Calculated properties

Ca<sub>2</sub>Ir<sub>2</sub>Al (Immm), +1.5% uniaxial deformation along [001], cell otherwise fixed
functional: MACE-MPA-0 (machine-learned potential)
E<sub>strain</sub>: 1.831 meV/atom
σ (uniaxial, tension positive): 1.838 GPa

antifluorite dimagnesium carbide, +2% uniaxial deformation along [111]
functional: PET-OMat-S (machine-learned potential)
E<sub>strain</sub>: 1.511 meV/atom
σ (uniaxial, tension positive): 1.812 GPa